orthorhombic Ca₂OSe in Pmmm
functional: DFT-r2SCAN
crystal density: 3.60 g/cm^3
E_compound − E_competing phases: 109 meV/atom
cohesion energy: 5.05 eV per atom

rhombohedral CuZn₇Co₁₅ThS₃₂ in R3m
functional: DFT-r2SCAN
crystal density: 4.89 g/cm^3
E_compound − E_competing phases: 46 meV/atom
cohesion energy: 4.00 eV per atom

tetragonal HfTa in P4/nmm
functional: DFT-r2SCAN
crystal density: 14.80 g/cm^3
cohesion energy: 7.06 eV per atom
electronic density of states at the Fermi level N(EF): 1.452 per eV per atom

Zn4TeS3 in P3m1
functional: DFT-r2SCAN
crystal density: 4.64 g/cm^3
cohesion energy: 2.93 eV per atom

triclinic HP₂O₃ in P1
functional: DFT-r2SCAN
crystal density: 1.76 g/cm^3
cohesion energy: 4.46 eV per atom

hexagonal CsLi₂Bi in P6₃/mmc
functional: r2SCAN+rVV10
crystal density: 4.41 g/cm^3
E_compound − E_competing phases: 8 meV/atom
cohesion energy: 2.25 eV per atom

orthorhombic Y₂ZnTe₄ in Pnma
functional: r2SCAN+rVV10
crystal density: 5.36 g/cm^3
E_compound − E_competing phases: 40 meV/atom
cohesion energy: 4.23 eV per atom

monoclinic Sr₂CoMnSi₂O₁₀ in P2₁
functional: DFT-r2SCAN
crystal density: 4.52 g/cm^3
E_compound − E_competing phases: 102 meV/atom
cohesion energy: 5.61 eV per atom

tetragonal Cs₂MgAlGe₂ in P-4m2
functional: DFT-r2SCAN
crystal density: 4.06 g/cm^3
E_compound − E_competing phases: 49 meV/atom
cohesion energy: 2.62 eV per atom
electronic density of states at the Fermi level N(EF): 0.65 per eV per atom

Ti2Pt2GeSi in P-4m2
functional: DFT-r2SCAN
crystal density: 9.45 g/cm^3
cohesion energy: 5.90 eV per atom

orthorhombic Co₉Ge₂Si in Immm
functional: DFT-r2SCAN
crystal density: 8.76 g/cm^3
E_compound − E_competing phases: 23 meV/atom
cohesion energy: 4.67 eV per atom
electronic density of states at the Fermi level N(EF): 0.45 per eV per atom

orthorhombic Pd₂Cd₃In₂ in Ibam
functional: DFT-r2SCAN
crystal density: 9.43 g/cm^3
E_compound − E_competing phases: 88 meV/atom
cohesion energy: 2.61 eV per atom
electronic density of states at the Fermi level N(EF): 0.29 per eV per atom